Q: What does r2SCAN+rVV10 give for AlO2H [R3m, No. 160]?
A: The ferroelectric double-well depth is 9.3 meV atom⁻¹ and the polarisation reversal barrier is 9.3 meV atom⁻¹.

Task: estimate the r2SCAN+rVV10 result for CaPb3I8 [R-3m].
Answer: ferroelectric double-well depth 0.0 meV atom⁻¹ and polarisation reversal barrier 0.0 meV atom⁻¹

Q: What does r2SCAN+rVV10, an upper bound give for β-PbO?
A: The ferroelectric double-well depth is 0.0 meV atom⁻¹ and the polarisation reversal barrier is 0.0 meV atom⁻¹.

Q: What does r2SCAN, an upper bound give for NaSb3F10 [P63, No. 173]?
A: The ferroelectric double-well depth is 122.7 meV atom⁻¹ and the polarisation reversal barrier is 189.8 meV atom⁻¹.